1. (S$_6$)(As$_4$O$_6$) (R$\bar{3}$m), (11$\bar{2}$0) face: r²SCAN+rVV10 E$_{surf}$ 0.17 J m-2
2. KIrO$_2$ (P6$_3$/mmc), temperature: 300, mass of: K, mass: 85.5: Boltzmann equation in r²SCAN, with K's mass set to 85.5 orientation-averaged phonon thermal conductivity at 300 K from the Boltzmann transport equation using r²SCAN and a modified mass for one element 37.52 W/(m K), phonon thermal conductivity κ$_{ph}$ in the highest-κ direction at 300 K, from the Boltzmann equation with r2SCAN and a modified mass for one element 52.83 W/(m K), smallest principal component of the lattice thermal conductivity tensor at 300 K from the Boltzmann transport equation with r²SCAN and a modified mass for one element 6.89 W/(m K), κ$_L$,max/κ$_L$,min at 300 K (r²SCAN, BTE, mass of one element modified) 7.66, isotopically pure average lattice thermal conductivity at 300 K (r2SCAN, BTE, one element's mass changed) 39.58 W/(m K), r²SCAN BTE mode-averaged phonon linewidth normalized by frequency at 300 K with mass substitution on one element 0.56 %
3. magnesium tin nitride (Pna2$_1$): r2SCAN bulk modulus K 133 GPa
4. Li$_2$MgNiO$_4$ (P2/c): r2SCAN magnetic moment per atom 0.00 μB/atom
5. BaCaMgWN$_4$ (P2$_1$/c): r2SCAN κ$_{lat}$ along the highest-conductivity axis (T = 300 K, r²SCAN) 4.97 W/(m K)
6. Cs$_2$PtC$_{18}$H$_{18}$Br$_6$ (P$\bar{3}$m1): r²SCAN+rVV10 magnetic moment per atom 0.00 μB/atom
7. Sr$_2$CdBiAs (Cmc2$_1$): G₀W₀@r²SCAN (with r²SCAN's spin-orbit coupling added) theoretical G0W0+SOC direct band gap 0.65 eV, theoretical E$_g$,dir − E$_g$ (G0W0+SOC) 0.00 eV
8. gamma-diindium triselenide (P6$_1$), temperature: 300: PBEsol phonon contribution to the thermal conductivity along c at 300 K (Peierls–Boltzmann equation, GGA-PBEsol) 1.04 W/(m K) [measured: In2Se3 (α): thermal conductivity 1.05 W/(m K) (300 K)]
9. YCo$_2$Si$_2$ (C2/m): r2SCAN elastic shear modulus 80 GPa, E-modulus 199 GPa
10. (0001)-oriented Y$_2$NBr$_2$ surface (P$\bar{3}$m1): r2SCAN electron work function 4.11 eV
11. Hf$_2$Zr$_2$C$_3$Cl$_2$ (P$\bar{3}$m1): r²SCAN+D4 magnetic moment per atom 0.00 μB/atom
12. LiCo$_3$Ni$_4$Si$_{14}$ (C2/m): r2SCAN bulk modulus K 175 GPa
13. Pb$_2$HfTiO$_6$ (R3): HSE06 volume per atom 19.1 Å³/atom
14. Sr$_3$La$_4$C$_{14}$ (Immm): r²SCAN, for the best-conducting or the mean polarisation lowest plasmon excitation energy (polarization-averaged or polarized along the best-conducting direction) 2.21 eV
15. tellurium pentoxide (P2$_1$/c): HSE06 lattice thermal conductivity along the most conductive direction at 300 K from the Boltzmann transport equation with HSE06 7.77 W/(m K)
16. ZnI3 (C2): r²SCANh (remark: without LO-TO splitting) highest phonon wavenumber at q = 0 (without LO–TO splitting) 189 cm^-1
17. LiCuFeSnS4 (Pm): Meep, on r²SCAN extinction ratio of the wire grid at 193 nm 31.0 dB, WGP transmission T (λ = 193 nm) 26 %
18. MgCo$_6$Si$_6$ (P6/mmm): r2SCAN theoretical VBM–CBM gap 0.00 eV
19. MgBe$_2$Te$_3$ (Cc): r²SCAN+rVV10 enthalpy of formation -0.61 eV atom⁻¹
20. (211)-oriented Ta$_6$PtAl surface (Pm$\bar{3}$): r2SCAN electron work function 4.10 eV
21. MnFe$_2$TiO$_6$ (R$\bar{3}$): r²SCAN+U theoretical density 4.90 g cm⁻³, signed distance to the hull of all other phases (positive above) 50 meV/atom
22. Ba$_3$Ag$_2$Si$_2$Te$_8$ (I$\bar{4}$2d): r²SCAN+rVV10 volume per atom 34.2 Å³/atom
23. Al$_3$NbO$_6$ (P6$_3$/mmc): r²SCAN+rVV10 theoretical density 4.70 g cm⁻³, cohesive energy (E$_{coh}$) 6.64 eV atom⁻¹
24. V$_2$Co$_3$Sn$_2$ (R3m): r2SCAN elastic shear modulus 71 GPa, E-modulus 187 GPa
25. CoPd$_2$Ag (P$\bar{6}$m2): r2SCAN theoretical density 10.73 g cm⁻³, signed distance to the hull of all other phases (positive above) 86 meV/atom, cohesive energy (E$_{coh}$) 3.91 eV atom⁻¹, density of states at the Fermi level 0.81 per eV per atom
26. Ag$_2$PdO$_3$ (Cm), temperature: 300: Boltzmann equation in r²SCAN BTE-calculated mean phonon thermal conductivity κ$_{ph}$ at 300 K using the r²SCAN functional 3.11 W/(m K), minimum over directions of the lattice thermal conductivity κ$_l$ at 300 K from r2SCAN Boltzmann transport 2.60 W/(m K), r2SCAN Boltzmann-transport lattice thermal conductivity anisotropy (highest/lowest direction) at 300 K 1.49, mean relative phonon linewidth at 300 K (BTE, r2SCAN) 2.01 %, Wigner coherence term as a fraction of the total lattice thermal conductivity at 300 K (r2SCAN, Boltzmann transport) 5.93 %
27. Lu$_3$O$_4$Br (Cmcm): r2SCAN volume per atom 16.2 Å³/atom
28. Zr6N5 (C2/m), spin-orbit: if heavy: r²SCAN with the coupling to phonons linear specific heat coefficient γ$_{el}$ (r2SCAN, incl. any SOC correction) 17.72 mJ/(mol K²)
29. (100)-oriented Ca$_3$MgNi$_8$O$_{16}$ surface (Pm): r2SCAN E$_{surf}$ 1.35 J m-2
30. Li$_4$MoO$_5$ (C2/c): r²SCAN+U, harmonic mean phonon wavenumber at the r²SCAN+U level 409 cm^-1, phonon zero-point energy E$_{ZP}$ from r2SCAN with a Hubbard U correction 76.1 meV/atom, maximum phonon frequency ω$_{max}$ calculated with r²SCAN+U 868 cm^-1, harmonic volumetric heat capacity at 298 K (r2SCAN+U) 2.95 MJ/(m³·K)
31. tantalum(IV) sulfide (P6$_3$/mmc): r2SCAN elastic shear modulus 25 GPa, E-modulus 61 GPa
32. Ba3Sc2IrO9 (P-3m1), (10-12) surface: r2SCAN E$_{surf}$ 1.28 J m-2